DFT results

Q: What does HSE06 give for the B_Hf defect in baddeleyite-type HfO2 (N↑ − N↓ equivalent to 2 μB at q = +1 and 1 μB at q = 0) (remark: it has rearranged away from the named sites; the same atoms are lower as another defect; the host itself traps this carrier about as well)?
A: The transition level ε(0/+1) measured from the VBM is 0.46 eV and the transition level ε(0/+1) measured down from the CBM is 5.26 eV.

Task: estimate the rev-vdW-DF2 result for an adatom of Au on free-standing monolayer WS2 (2H) under 2% biaxial compression (remark: such values missed their lab check).
Answer: transition level ε(0/+1) measured from the VBM 0.05 eV, transition level ε(0/+1) measured down from the CBM 1.82 eV, vacuum-aligned ε(+1/0) -5.79 eV, transition level ε(−1/0) measured from the VBM 1.54 eV, transition level ε(−1/0) measured down from the CBM 0.33 eV and vacuum-aligned ε(0/-1) -4.30 eV

Task: estimate the DD-RSH-CAM result for the Ni_i defect in beta-SiC (remark: a lower state may be missing; less sure for a partly filled d or f shell; this method missed its lab check).
Answer: transition level ε(+1/+2) measured from the VBM 0.54 eV, transition level ε(+1/+2) measured down from the CBM 1.90 eV, transition level ε(0/+1) measured from the VBM 1.68 eV and transition level ε(0/+1) measured down from the CBM 0.77 eV

Task: estimate the G₀W₀@r2SCAN + r2SCAN+rVV10 relaxation energies result for the Rh_W defect in 2H-WSe2 (remark: less sure for a partly filled d or f shell; not converged with the cell's size; not checked against measurements).
Answer: transition level ε(0/+1) measured from the VBM 0.49 eV and transition level ε(−1/0) measured from the VBM 0.82 eV

Task: estimate the r²SCAN result for the (V_N + V_Al) complex in AlN (lowest-energy configuration for each charge state) (remark: not checked against measurements).
Answer: transition level ε(−2/−1) measured from the VBM 2.01 eV, dε(-1/-2)/dP, referenced to the VBM -17 meV/GPa and pressure coefficient of the depth of the (-1/-2) charge transition level below the conduction band edge 59 meV/GPa

Task: estimate the r2SCAN+rVV10 result for Mo-site Co in free-standing 2H-MoTe2 single layer (remark: such values missed their lab check).
Answer: transition level ε(−1/0) measured from the VBM 0.89 eV, transition level ε(−1/0) measured down from the CBM 0.28 eV, vacuum-aligned ε(0/-1) -4.19 eV, transition level ε(−2/−1) measured from the VBM 1.53 eV, transition level ε(−2/−1) measured down from the CBM -0.36 eV and vacuum-aligned ε(-1/-2) -3.54 eV

Q: What does r²SCAN give for the nitrogen-on-oxygen substitutional defect in amorphous indium-gallium-zinc oxide (In:Ga:Zn molar ratio of 2:1:2) (site-averaged) (remark: a learned potential made the glass; not checked against measurements, and a related check on crystals missed)?
A: The transition level ε(−1/+1) measured from the VBM is 0.74 eV.

Q: What does r2SCAN+rVV10+SOC give for the Cl-on-Zr defect in suspended monolayer β-ZrNCl (remark: the same atoms are lower as another defect; such values missed their lab check)?
A: The transition level ε(0/+1) measured from the VBM is 0.35 eV, the transition level ε(0/+1) measured down from the CBM is 1.85 eV, the vacuum-aligned ε(+1/0) is -6.60 eV, the transition level ε(−1/0) measured from the VBM is 0.68 eV, the transition level ε(−1/0) measured down from the CBM is 1.51 eV and the vacuum-aligned ε(0/-1) is -6.26 eV.

Task: estimate the HSE06 result for SH on Se's site in free-standing monolayer 2H-MoSe2 (remark: such values missed their lab check).
Answer: transition level ε(0/+1) measured from the VBM 1.19 eV, transition level ε(0/+1) measured down from the CBM 0.78 eV, vacuum-aligned ε(+1/0) -4.53 eV, transition level ε(−1/0) measured from the VBM 2.02 eV, transition level ε(−1/0) measured down from the CBM -0.05 eV and vacuum-aligned ε(0/-1) -3.70 eV

Q: What does r2SCAN with HSE06 band edges + a hydrogenic model with r2SCAN's band mass give for interstitial B in bixbyite In2O3 (Ia-3) (remark: a lower state may be missing; an unsure finite-size correction; the host's gap may be too narrow)?
A: The transition level ε(+2/+3) measured from the VBM is 2.38 eV and the transition level ε(+2/+3) measured down from the CBM is 0.23 eV.

Task: estimate the DD-RSH-CAM result for Cr on Ge's site in cristobalite-like GeSe2 (I-42d) (remark: less sure for a partly filled d or f shell; this method missed its lab check).
Answer: transition level ε(0/+1) measured from the VBM 0.23 eV, transition level ε(0/+1) measured down from the CBM 2.64 eV, transition level ε(−1/0) measured from the VBM 0.64 eV, transition level ε(−1/0) measured down from the CBM 2.23 eV, transition level ε(−2/−1) measured from the VBM 1.70 eV and transition level ε(−2/−1) measured down from the CBM 1.17 eV

Q: What does DD-RSH-CAM give for the Sn_Sb defect in GaSb (remark: an unsure finite-size correction; spin-orbit coupling matters here, and is left out; may be too deep; this method missed its lab check)?
A: The transition level ε(−1/0) measured from the VBM is 0.16 eV and the transition level ε(−1/0) measured down from the CBM is 0.85 eV.

Task: estimate the HSE06 result for the Mo_i defect in TiZrPb2O6 (R3m) (remark: a lower state may be missing; less sure for a partly filled d or f shell; an unsure finite-size correction; the host's gap is unsure; this method missed its lab check).
Answer: transition level ε(+4/+6) measured from the VBM 1.58 eV and transition level ε(+4/+6) measured down from the CBM 2.35 eV

Q: What does r2SCAN+rVV10 with HSE06 band edges give for the B_i defect in trigonal Te (P3_121) (remark: an unsure finite-size correction; a lower state may be missing; spin-orbit coupling matters here, and is left out; a charge may not be stable; this method missed its lab check)?
A: The transition level ε(0/+1) measured from the VBM is 0.34 eV, the transition level ε(0/+1) measured down from the CBM is 0.27 eV, the transition level ε(−1/0) measured from the VBM is 0.47 eV and the transition level ε(−1/0) measured down from the CBM is 0.14 eV.

Task: estimate the r²SCAN result for the Sb_Al defect in alpha-Al2O3 (R-3c) (lowest-energy configuration for each charge state) (remark: not checked against measurements).
Answer: transition level ε(0/+2) measured from the VBM 3.40 eV, dε(+2/0)/dP, referenced to the VBM 15 meV/GPa and pressure coefficient of the depth of the (+2/0) charge transition level below the conduction band edge 35 meV/GPa

Task: estimate the DD-RSH-CAM result for interstitial B in HfZrO4 (P-1) (an ordered alloy) (remark: a lower state may be missing; this method missed its lab check).
Answer: transition level ε(+1/+3) measured from the VBM 4.67 eV and transition level ε(+1/+3) measured down from the CBM 1.84 eV

Task: estimate the DD-r2SCAN result for the Pd_Si defect in alpha-quartz SiO2 (N↑ − N↓ equivalent to 0 μB at q = -2 and 1 μB at q = -3) (remark: an unsure charge correction; a lower state was found).
Answer: transition level ε(−3/−2) measured from the VBM 9.42 eV and transition level ε(−3/−2) measured down from the CBM 1.16 eV

Q: What does r2SCAN+rVV10+SOC give for an extra N atom at an interstitial site inside free-standing monolayer WSi2N4 (remark: the same atoms are lower as another defect; such values missed their lab check)?
A: The transition level ε(0/+1) measured from the VBM is -0.12 eV, the transition level ε(0/+1) measured down from the CBM is 2.35 eV, the vacuum-aligned ε(+1/0) is -5.34 eV, the transition level ε(−1/0) measured from the VBM is 0.83 eV, the transition level ε(−1/0) measured down from the CBM is 1.39 eV and the vacuum-aligned ε(0/-1) is -4.38 eV.

Task: estimate the HSE06 result for Pd substitutional at the Pt site of freestanding single-layer 1T-PtSe2 (remark: such values missed their lab check).
Answer: transition level ε(−1/0) measured from the VBM 1.88 eV, transition level ε(−1/0) measured down from the CBM 0.10 eV and vacuum-aligned ε(0/-1) -4.26 eV

Q: What does r2SCAN+rVV10+SOC give for Cl_ad on free-standing puckered single-layer SnSe (remark: one charge is never the lowest in HSE06 (negative U); such values missed their lab check)?
A: The transition level ε(0/+1) measured from the VBM is 0.19 eV, the transition level ε(0/+1) measured down from the CBM is 1.11 eV, the vacuum-aligned ε(+1/0) is -4.46 eV, the transition level ε(−1/0) measured from the VBM is 0.34 eV, the transition level ε(−1/0) measured down from the CBM is 0.96 eV and the vacuum-aligned ε(0/-1) is -4.30 eV.

Task: estimate the HSE06 result for nitrogen substituting for oxygen in amorphous indium zinc oxide with In:Zn = 1:1 (In–O bond distances of 2.08, 2.12 and 2.15 Å at this oxygen site before the defect is introduced) (remark: a learned potential made the glass; not checked against measurements, and a related check on crystals missed; one site in one model; may include the glass's own relaxation; includes a lasting rearrangement of the glass).
Answer: transition level ε(−1/+1) measured from the VBM 1.07 eV

Q: What does HISS give for the H_i defect in Si (N↑ − N↓ equivalent to 0 μB at q = +1 and 1 μB at q = 0) (remark: one charge is never the lowest (negative U); this method missed its lab check)?
A: The transition level ε(0/+1) measured from the VBM is 1.21 eV and the transition level ε(0/+1) measured down from the CBM is 0.21 eV.
In experiments on Si (Fd-3m), the defect level below the conduction band is 0.16 eV (for H, donor level, interstitial hydrogen).

Task: estimate the DD-RSH-CAM result for the Mo_i defect in sinoite (Si2ON2) (remark: a lower state may be missing; less sure for a partly filled d or f shell; the host's gap may be too wide; this method missed its lab check).
Answer: transition level ε(+2/+3) measured from the VBM 1.54 eV, transition level ε(+2/+3) measured down from the CBM 6.57 eV, transition level ε(+1/+2) measured from the VBM 3.52 eV, transition level ε(+1/+2) measured down from the CBM 4.59 eV, transition level ε(−1/+1) measured from the VBM 5.65 eV and transition level ε(−1/+1) measured down from the CBM 2.46 eV

Q: What does DD-r2SCAN give for the (H_i + C_Si) complex in beta-Si3N4 (lowest-energy configuration for each charge state) (remark: not checked against measurements)?
A: The transition level ε(−3/−1) measured from the VBM is 5.22 eV, the dε(-1/-3)/dP, referenced to the VBM is 26 meV/GPa and the pressure coefficient of the depth of the (-1/-3) charge transition level below the conduction band edge is -12 meV/GPa.